Compound; Case; Functional; Result
HfO2 + 18.8 at.% In (cation basis), orthorhombic Pbca, antipolar, with 4.69% of O sites empty to balance the dopant charge; stress-free, Hf26In6O61 SQS supercell, one configuration; r²SCAN+rVV10; "average Bader charge of In 1.99 e; average Bader charge of Hf 2.72 e; average Bader charge of O -1.36 e"
tetragonal (P42/nmc) HfO2 co-doped with 6.25 at.% In and 6.25 at.% Ta (cation basis); stress-free, Hf28In2Ta2O64 SQS supercell, one configuration; r²SCAN+rVV10; "average Bader charge of In 2.03 e; average Bader charge of Hf 2.74 e; average Bader charge of Ta 3.01 e; average Bader charge of O -1.36 e"
monoclinic Hf0.5Zr0.5O2 (P21/c) alloyed with In and Ta at 6.25% and 6.25% of the metal sites, respectively; stress-free, Hf14Zr14In2Ta2O64 SQS supercell, one configuration; r²SCAN+rVV10; "average Bader charge of In 2.04 e; average Bader charge of Hf 2.72 e; average Bader charge of Zr 2.68 e; average Bader charge of Ta 3.04 e; average Bader charge of O -1.34 e"